First-principles data

When InMnVF6 in P312, #149 is calculated with r2SCAN+rVV10, the net magnetic moment μ is 0.8 Bohr magnetons per atom.

When the (100) surface plane of TiNbO4 in Pmma, #51 (t_film = 3.9 Å) is calculated with r2SCAN+D3(BJ), the net magnetic moment μ is 0.2 Bohr magnetons per atom.

We ran vdW-DF2 on MnGa3 in P42/mnm, #136 and found that its net magnetic moment μ is 0.2 Bohr magnetons per atom.

We ran LDA+U on the (11-20) surface of NaCeSe2 in R-3m (12.7 Å film) and found that its net magnetic moment μ is 0.2 Bohr magnetons per atom.